| crystal | symmetry | case | theory | remark | highest phonon wavenumber at q = 0 (without LO–TO splitting) [1/cm] |
|---|---|---|---|---|---|
| AgInTe₂O₈ | C2/m | +3% biaxial strain in the (001) plane | HSE06 | without LO-TO splitting | 865 |
| Cu₂SnCl₆ | R3 | -3% biaxial strain in the (0001) plane | rVV10 | without LO-TO splitting | 289 |
| K₂H₂Te | C2/c | - | HSE06 | without LO-TO splitting | 4292 |
| GaAlB2N4 | R3m | at 3 GPa | r²SCAN | without LO-TO splitting | 1173 |